Computed values

r²SCAN predicts that the PtAu(10-10) surface in #166 (5.7 Å film) has a work function of 5.50 eV.

r²SCAN gives the CoNiSi2(001) surface in #4 (8.9 Å film) a work function of 4.75 eV.

GGA-PBE predicts that the (100) surface of In3NAs2 in I-4m2 (6.1 Å film) has a work function of 4.55 eV.

DFT-LDA gives the bcc In(110) surface (13.4 Å film) a work function of 4.11 eV. In the lab, In (I4/mmm) shows a work function of 4.2 eV (clean surface in vacuum).